At the PBEsol+D3(BJ) level, a (100)-oriented surface of PbAu2Ca2 in P4/mbm, #127 (11.7 Å slab) shows a vacuum work function of 2.95 eV.

According to LDA, a (100)-oriented surface of SnSi2 in I-4m2, #119 (4.1-Å-thick slab passivated with hydrogen) has a calculated band gap Eg of 1.28 eV.

At the PW91 level, AlInO3 in C2/m, #12 shows a volume of 11.4 Å³/atom.

According to LDA, CuLa4LiO8 in Cmmm, #65 (remark: doubtful) has a calculated largest eigenvalue gap in the neighborhood of the Fermi level of 0.737 eV and a calculated E_gap (HOMO-LUMO) of 0.737 eV.